First-principles data

bare (001) surface of monoclinic HfO2, surface Hf atom (bonded to 6 O; 0.9 Å below the adsorbate-free surface's top heavy atom) beside reacted HBr (split into Br (on Hf) and H (on O)), adsorbed at a surface density of 0.95 × 10¹⁴ per cm²
functional: PBEsol ΔSCF on r2SCAN+rVV10 geometries
remark: its lab check passed, but had no case like this; the surface is metastable, as it has a lower form; its calibration, in a metal, may not carry over; other products may be lower; less sure for a transition metal in a compound
Hf 4f7/2 BE (vs. E_vac of the adsorbate-free surface, one-point calibration to experiment): 21.80 eV